Calculated properties

formula & method & remark & energy at the step's foot relative to the terrace [eV] \\
\hline
Zn/V(110), single adatom at a close-packed step & RPBE & the program warned about an electronic state & -0.283 \\
one adsorbed Al atom at an A-type step (square microfacet) of Al(111) with an alternating Al–Ag step edge & RPBE & the adatom is metastable, as it's lower once it enters or rearranges the surface; the added element's arrangement is assumed & -0.618 \\
Pt/Rh(100), single adatom at a close-packed step & r²SCAN+rVV10 & the program warned about an electronic state; the slab's magnetism may be an artefact & -0.383 \\
Mn/Ni(100), single adatom at a close-packed step & RPBE & - & -0.427 \\